First-principles data

Task: estimate the DFT-r2SCAN result for zinc diffusion via vacancies in Ni-Al compound Ni2Al3 in P-3m1 (on Ni's site, paired with a vacancy of Ni, rich limits set by the pure elements or spontaneous vacancies, ignoring other compounds) (remark: this method missed its lab check; an upper bound; diffusion in real samples may be far faster).
Answer: activation energy for diffusion including vacancy formation in the nickel-rich limit 4.95 eV and activation energy for diffusion including vacancy formation in the aluminum-rich limit 3.35 eV

Q: What does transition-state theory with Eckart tunneling on CCSD(T)//ωB97X-D3(BJ) give for the exchange reaction BBr3(g) + AlI3(g) → BBr2I(g) + AlBrI2(g) (remark: not checked against measurements; overstated, as the saddle lies below the reactants; its basis overbinds saddles with such heavy atoms, so the barrier is probably too low)?
A: The decadic logarithm of the reaction rate constant in cm³ per molecule per second at 100 °C in the high-pressure limit is -13.5, the decadic logarithm of the reaction rate constant in cm³ per molecule per second at 200 °C in the high-pressure limit is -13.9, the decadic logarithm of the reaction rate constant in cm³ per molecule per second at 300 °C in the high-pressure limit is -14.2 and the decadic logarithm of the reaction rate constant in cm³ per molecule per second at 400 °C in the high-pressure limit is -14.4.

Task: estimate the DFT-r2SCAN result for an O atom (bonded to 2 In and 1 Ga; 2.91 Å from the defect) at an O vacancy holding two H (charge +2; as one H on metal and a hydroxyl; the missing O was bonded to 2 In and 1 Ga; nearest metals Ga at 1.9 Å, In at 2.7 Å, Ga at 3.0 Å, Ga at 3.2 Å and In at 3.4 Å) in amorphous In-Ga mixed oxide with a molar In-to-Ga ratio of 1:2 (remark: not checked against measurements; a learned potential made the glass; without the cell's charged background, about 0.2 eV higher per unit of positive charge; with the core hole its sign may differ).
Answer: initial-state chemical shift of the O 1s binding energy from its mean in the defect-free film 0.06 eV and initial-state O 1s core-level binding energy shift relative to the same atom in the defect-free structure 0.19 eV

Q: What does DFT-HSE06 give for W substituting for Ga, with H added, near the a-HfO2/a-InGaZnO4 interface (1.4 Å into the amorphous InGaZnO4 from interface 1) (remark: one site in one model; not checked against measurements)?
A: The energy required to remove the H atom to a free neutral atom at fixed defect charge +1 is 3.20 eV and the energy required to remove the H atom to a free neutral atom at fixed defect charge 0 is 3.11 eV.

Q: What does ωB97X-D3(BJ) give for the reactant complex of the gas-phase insertion Si(CH3)3(N(CH3)2) + SiHCl → CH3N(CH3)Si(CH3)2SiHClCH3 (singlet)?
A: The ΔS(298 K, 1 bar) relative to separated reactants is -197.0 J/(mol K), the r(N–Si) for the extra bond linking the two reactants is 2.02 Å, the N–Si Mayer BO (additional inter-reactant bond) is 0.61 and the sum of Hirshfeld atomic charges Σq over the fragment from reactant 1 is 0.32 e.

Task: estimate the BEEF-vdW on rev-vdW-DF2 geometries result for an ordered monolayer of the sulfonic acid C8H18O3S (R-SO3H → RSO3* + ½ H2, R = octyl) on bare Ta(110) substrate (4.35 molecules per nm², 1 per cell) (remark: this kind of calculation missed its lab check; such changes were mostly too negative; its size may be too small, as electrons can leak through the layer).
Answer: work function shift ΔΦ on coating -3.22 eV

Task: estimate the DD-PBE0 on HSE06 geometries result for Zr on Hf's site next to interstitial O in monoclinic HfO2 in P21/c (charge +1, spin 1/2, about C1 symmetry, nucleus: Zr with 8 O at 2.10 to 2.29 Å, part of the defect, 2.18 Å from the atom with the most spin) (remark: this charge is never the stable one; the sign means little, as η is near 1).
Answer: CQ(⁹¹Zr) 33.0 MHz

Q: What does DFT-HSE06 give for aluminum on the silicon site adjacent to titanium on the silicon site (Al_Si–Ti_Si) in β-silicon nitride (charge 0, spin 1/2, about C1 symmetry, nucleus: Si with 4 N at 1.72 to 1.77 Å, 1.77 Å from the atom with the most spin, the lower in isotropic coupling's size of 2 such)?
A: The Voronoi spin population of the atom is 0.001 electrons, the PAW-sphere s spin population of the atom is -0.003 electrons, the net p-electron spin within the atom's projector augmented-wave sphere is -0.007 electrons and the atomic d spin population ρd (PAW sphere) is 0.005 electrons.

Q: What does r2SCAN+rVV10 give for the band of the Si-O stretch of O bonded to Hf and Si (mixed with the symmetric Hf-O stretch of O bonded to Hf and Si; the higher in wavenumber of 2 such; one mode per cell) at the reacting site after the step O-H* + O-HfCl3* → (O)2HfCl2* + HCl (earlier: HfCl4 binds at O-H and loses Cl as HCl) on Si(100)-(2×1) with 0.5 ML OH and 0.5 ML H (one of each on every dimer, OH all on one side of the row) (1.2 nm² cell) (remark: not checked against measurements; the product may have lower forms)?
A: The IR intensity per cell from the dynamic dipole normal to the surface is 300 km/mol.

Q: What does DFT-r2SCAN give for an O atom (bonded to 1 Ga and 2 Zn; 3.21 Å from the defect) at interstitial H (charge +1; as a hydroxyl; nearest metals Ga at 2.4 Å, In at 2.6 Å, Zn at 2.7 Å, Ga at 2.9 Å and Zn at 3.4 Å) in low-density amorphous InGaZnO4 (5.24 g/cm³) (remark: not checked against measurements; a learned potential made the glass; without the cell's charged background, about 0.2 eV higher per unit of positive charge; with the core hole its sign may differ)?
A: The initial-state chemical shift of the O 1s binding energy from its mean in the defect-free film is 0.05 eV and the initial-state O 1s core-level binding energy shift relative to the same atom in the defect-free structure is -0.02 eV.

Task: estimate the transition-state theory on PBEsol result for a Nb adatom on Pd(111) (remark: the same calculation in r2SCAN+rVV10 missed its lab check on barriers).
Answer: site-to-site jump frequency per path along the easiest direction at 25 °C 6.3e+10 s⁻¹ and site-to-site jump frequency per path along the easiest direction at 100 °C 1.4e+11 s⁻¹

Task: estimate the r2SCAN+rVV10 result for a gain peak (mostly the C-H stretch of CH3 bonded to C) in the infrared difference spectrum (after less before, reacting groups only, field normal to the surface, 20 cm-1 line width) of the step ZnEt2 → ZnEt* + Et* on adsorbate-free Mo(110) (1.1 nm² cell) (remark: such values missed their lab check in r2SCAN+rVV10; the product may have lower forms).
Answer: harmonic normal-mode frequency 2348 cm^-1

Q: What does HSE06 on r2SCAN geometries give for the 12 Zn atoms in amorphous phase of In-Ga-Zn-O with 1:4:1 cation stoichiometry (defect-free, quenched sample 8) (remark: such values missed their lab check; a learned potential made the glass)?
A: The average magnitude of the ⁶⁷Zn quadrupole coupling constant C_Q over all Zn atoms is 25.1 MHz, the ⟨abs(C_Q)⟩ of ⁶⁷Zn over the 8 sites with 4 Zn–O bonds each is 24.1 MHz and the ⟨abs(C_Q)⟩ of ⁶⁷Zn over the 4 sites with 5 Zn–O bonds each is 27.0 MHz.

Task: estimate the G0W0@ωB97X-D3(BJ)//ωB97X-D3(BJ) result for gaseous PbS (name: lead monosulfide).
Answer: binding energy of the occupied level numbered 1 from the HOMO, degenerate sets counted once 9.1 eV

Task: estimate the harmonic transition-state theory on r2SCAN+rVV10//rev-vdW-DF2 result for the reaction Al(Me-amd)Cl2* → Al(Me-amd)Cl* + Cl* on Al/Cu-terminated θ-CuAl2(101) (Me-amd: N,N'-dimethylacetamidinate) (remark: the same calculation in rev-vdW-DF2 missed its lab check on barriers; an earlier saddle may be higher; no saddle was found on the path).
Answer: 200 °C forward rate constant, log10(k/s⁻¹) 12.9, 300 °C forward rate constant, log10(k/s⁻¹) 13.1, 400 °C forward rate constant, log10(k/s⁻¹) 13.1, log10 of the reverse reaction rate per site in s⁻¹ at unit coverages and 300 °C 11.9 and log10 of the reactive uptake coefficient per gas-surface collision at T = 300 °C 0.0

Q: What does DFT (LDA) give for Pca2₁ Hf0.5Zr0.5O2 with 12.5% La on cation sites, compensated by vacancies on 3.12% of O sites (clamped to the polar phase's (111) plane at 0% biaxial strain, in its own lowest orientation, one quasi-random Hf14Zr14La4O62 cell) (remark: not checked against measurements)?
A: The pseudocubic lattice parameter, shortest axis is 5.083 Å, the middle pseudocubic lattice parameter is 5.125 Å and the largest pseudocubic lattice parameter is 5.212 Å.

Q: What does DD-PBE0 on HSE06 geometries give for yttrium on the aluminum site adjacent to an oxygen interstitial (Y_Al–O_i) in sapphire (aluminum oxide) (charge +2, spin 1, about C1 symmetry, nucleus: Y with 8 O at 2.07 to 2.96 Å, part of the defect, 4.21 Å from the atom with the most spin) (remark: the isotropic part lacks core polarization)?
A: The A_iso(⁸⁹Y) is -2.69 MHz and the axial component b of the ⁸⁹Y hyperfine tensor (where A∥ = a + 2b) is -1.08 MHz.

Q: What does LAK with a full core hole on r2SCAN geometries give for an O atom (neighbours Ga at 1.91 Å (which has 5 O), In at 2.09 Å (6 O), In at 2.11 Å (5 O)) in amorphous In-Ga oxide (In:Ga = 1:1) (defect-free, quenched sample 5, 1 eV broadening, energy scale calibrated to ZnO's measured peak) (remark: not checked against measurements; a learned potential made the glass)?
A: The O K-edge XANES peak height (absolute cross section, peak 1 of 2) is 1.03 Mb and the oxygen K-edge photoabsorption cross section at peak 2 of 2 is 0.88 Mb.

Task: estimate the DFT-r2SCAN result for hydrogen at an interstitial site (H_i) in calcium fluoride in Fm-3m (charge -1, Oh symmetry).
Answer: average distance between the defect H atom and 8 neighboring F atoms 2.500 Å and total magnetic moment (spin contribution) 0 Bohr magnetons

Q: What does DFT-r2SCAN give for a free-standing 1.83 nm diameter [110] nanowire of RhAl in Pm-3m (84 atoms per repeat, as Al42Rh42, 300 K, current along the wire) (remark: not checked against measurements)?
A: The electrical conductivity normalized to the bulk value for the same constant relaxation time is 0.441.

Task: estimate the DFT-HSE06 result for B on Si's site next to B on Si's site in HfSiO4 in I41/amd (charge -1, spin 1/2, about C1 symmetry, nucleus: O with 1 B at 1.45 Å and 2 Hf at 2.13 to 2.23 Å, 2.51 Å from the atom with the most spin) (remark: this charge is never the stable one).
Answer: net p-electron spin within the atom's projector augmented-wave sphere 0.032 electrons

Task: estimate the B3LYP-D4/C-PCM with no outer waters result for [Y(C5H7O2)(OH)(H2O)5]⁺(aq) (square antiprismatic, singlet, ligand bound by 2 carbonyl O; ligand, in any protonation state: acetylacetonate).
Answer: O–H bond length of the H with the most positive partial charge 0.970 Å, zero point energy EZP 636.5 kJ mol⁻¹ and ligancy of Y 8

Q: What does transition-state theory on PBEsol with r2SCAN+rVV10's prefactor give for an O adatom on W(100) (remark: the same calculation in r2SCAN+rVV10 missed its lab check on barriers)?
A: The single-path hopping rate in the second most favorable direction at 25 °C is 9.6 s⁻¹, the single-path hopping rate in the second most favorable direction at 100 °C is 2700 s⁻¹, the single-path hopping rate in the second most favorable direction at 250 °C is 1.6e+06 s⁻¹ and the single-path hopping rate in the second most favorable direction at 400 °C is 5.8e+07 s⁻¹.

Task: estimate the r2SCAN on HSE06 geometries result for Sc on Ga's site next to interstitial F in wurtzite GaN in P63mc (charge 0, spin 1/2, about Cs symmetry, nucleus: Ga with 4 N at 1.95 to 1.96 Å, 2.7 Å from the atom with the most spin) (remark: this charge is never the stable one).
Answer: CQ(⁶⁹Ga) 4.32 MHz and Voronoi spin population of the atom -0.002 electrons